Computed values

compound  space group  case  theory  remark  result
Fe3 Ti2 Y1  P4/mmm  -  DFT (PBEsol)  -  incompressibility 159 GPa
Rb2TeS2  Cmc21  +2% biaxial strain in the (001) plane  r2SCAN meta-GGA  without LO-TO splitting  top zone-centre optical mode 339 cm⁻¹
Pt1 Te2  Pa-3  -  DFT (PBEsol)  -  polycrystalline longitudinal elastic wave velocity v_l 3.746 km/s; polycrystalline transverse sound velocity 1.687 km/s; Debye temperature Θ_D from the average sound velocity 196.7 K
C2 Nb4 P1 Sn1  P-6m2  lattice parameters set to Nb4GaC2P values  r2SCAN meta-GGA  -  300 K lattice-scattering resistivity in the basal plane 18.53 uOhm cm; c-axis electron-phonon resistivity at 300 K 52.44 uOhm cm; λ 0.509; electronic mean free path at T = 300 K 5.709 nm